DFT results

When ZrO2: monoclinic ZrO2 with 2 Al and 1 O added, and 2 Zr removed, in charge state −1, structure 705309 is calculated with PBEsol, the E_rel (start = 0) is -0.47 eV. When the Si supercell with 1 additional C, 2 additional Si and a net charge of +2 (structure no. 935428) is calculated with PBEsol, the E_rel (start = 0) is -2.46 eV. When Ge: the Ge(001) surface with 3 O and 1 P added, structure 7b8cf8 is calculated with r2SCAN meta-GGA, the E_rel (start = 0) is -5.48 eV. When MgO: MgO with 1 C, 1 O and 3 H added, and 1 Mg removed, in charge state +1, structure 0f4af7 is calculated with r2SCAN meta-GGA, the E_rel (start = 0) is 0.03 eV. When SiO2: α-quartz with 1 B, 1 Na and 1 H added, and 1 O removed, in charge state +2, structure e2ba7c is calculated with PBEsol, the E_rel (start = 0) is 1.15 eV. We ran PBEsol on GaN: the GaN(10−10) surface with 1 O and 3 H added, structure d49e76 and found that its E_rel (start = 0) is -0.01 eV. We ran PBEsol on Ru: the Ru(0001) surface with 1 N, 1 O, 1 Ru and 1 H added, structure 7dcce8 and found that its E_rel (start = 0) is -0.01 eV. When In2O3: In2O3 with 1 N and 2 H added, in charge state −1, structure 012824 is calculated with PBEsol, the E_rel (start = 0) is -4.04 eV. When HfO2: polar orthorhombic HfO2 with 2 Si added, and 2 Hf and 1 O removed, in charge state +2, structure ce8278 is calculated with PBEsol, the E_rel (start = 0) is -0.33 eV. We ran PBEsol on InSe: monolayer InSe with 2 O and 1 H added, and 1 In and 1 Se removed, structure 45695a and found that its E_rel (start = 0) is -2.84 eV. When SiC: 4H-SiC with 3 C and 1 O added, and 2 Si removed, structure f20b2d is calculated with PBEsol, the E_rel (start = 0) is 0.31 eV. We ran PBEsol on Cu: the Cu(100) surface with 2 Cu and 1 Si added, structure 0613c8 and found that its E_rel (start = 0) is -0.68 eV.